Computed values

amorphous SiO₂ surface with an OH density of 4.1 nm⁻², reaction [C2H3O2]* + Ti(NMe2)4 → NMe2* + [C2H3O2]Ti(NMe2)3 (Ti(NMe2)4 = tetrakis(dimethylamido)titanium) at a full inhibitor layer of acetic acid (bound by AcOH + OH* → C2H3O2* + H2O; 3.4 per nm²), less one molecule per cell,, 1.45 nm² cell by r2SCAN+rVV10 (remark: an unconfirmed saddle; one patch of a glass that a learned potential made; the slab has a lower form) -> Bader charge of the reacting Si atom at the transition state 3.31 e, Bader charge of the reacting O atom at the transition state -1.42 e, Bader charge of the reacting Ti atom at the transition state 2.06 e, Bader charge of the reacting N atom at the transition state -1.20 e